First-principles data

Sc6Fe2Sn (space group Immm); r2SCAN meta-GGA; mean Bader basin volume (Sc): 15.2 Å³; mean Bader basin volume (Fe): 27.8 Å³; mean Bader basin volume (Sn): 41.5 Å³
HoMg (space group Pm-3m); r2SCAN meta-GGA; mean Bader basin volume (Ho): 26.3 Å³; mean Bader basin volume (Mg): 27.5 Å³
Nb3TeAt7 (space group P3m1); r2SCAN+rVV10; mean Bader basin volume (Nb): 16.8 Å³; mean Bader basin volume (Te): 35.2 Å³; mean Bader basin volume (At): 41.8 Å³
NbS2 (space group R-3m); r2SCAN+rVV10; mean Bader basin volume (Nb): 12.1 Å³; mean Bader basin volume (S): 23.9 Å³